Simulation summary

We ran r2SCAN with spin-orbit coupling on tetragonal ZnBeTe$_{2}$ [No. 115] and found that its linear spin-splitting coefficient at the conduction band minimum (r2SCAN) is 0.19 eV Å, its r2SCAN Rashba fraction of the CBM spin texture is 0.00 %, its fraction of the CBM spin texture along a single axis (r2SCAN) is 50 %, its r²SCAN-calculated overall uniaxial share of spin polarisation at the conduction band edge is 50 % and its r2SCAN VBM valley splitting is 0.000 meV.